Stillinger-Weber (force field) gives a sheet of W4Te3Se5 (remark: doubtful: the cell and its end members may not have kept one structure) an enthalpy of mixing from the two-dimensional end members WTe2 and WSe2 of the same structure type of 25.92 meV/atom.

DFT-r2SCAN predicts that a sheet of W3Te2Se4 (remark: doubtful: the cell and its end members may not have kept one structure) has an enthalpy of mixing from the two-dimensional end members WTe2 and WSe2 of the same structure type of 10.13 meV/atom.

DFT-PBE gives a sheet of W4Te5Se3 (remark: doubtful: it includes the strain energy of another functional's geometry) an enthalpy of mixing from the two-dimensional end members WTe2 and WSe2 of the same structure type of -0.324 meV/atom.